1. Ag2ZnSiSe2S2 in C2: harmonic phonons in HSE06 (as a correction to r2SCAN's) average phonon frequency (HSE06) 185 1/cm, vibrational zero-point energy (ZPE) with the HSE06 hybrid functional 34.3 meV/atom, HSE06 frequency of the lowest cell-doubling zone-boundary mode (imaginary modes shown as negative) 30 1/cm, HSE06 maximum phonon frequency ω_max 523 1/cm
2. Al2SiO5 in Pnnm, No. 58: harmonic phonons in HSE06 (as a correction to r2SCAN's) average phonon frequency (HSE06) 526 1/cm, vibrational zero-point energy (ZPE) with the HSE06 hybrid functional 97.8 meV/atom, HSE06 frequency of the lowest cell-doubling zone-boundary mode (imaginary modes shown as negative) 96 1/cm, HSE06 maximum phonon frequency ω_max 1122 1/cm, HSE06-calculated single-axis √⟨u²⟩ of O at T = 0 K 0.0512 Å, HSE06 mean force constant of O 351 N/m